Calculations on Nb2W2CN2 in C2 (C2 order) with PBEsol yield a formation energy of -0.57 eV per atom.
Calculations on Nb2Ni2GeSi in #26 with LAK (remark: doubtful: it includes the strain energy of another functional's geometry) yield a formation energy of -0.56 eV per atom.
Calculations on Mn3FeNi4 in #139 with SevenNet-0 (machine-learned potential) (remark: doubtful: it relaxed to a cell whose proportions differ from the given one's by over 8%) yield a formation energy of -0.01 eV per atom.
With r²SCAN+D3(BJ), we obtain for NiSnBi in #166 a formation energy of -0.06 eV per atom.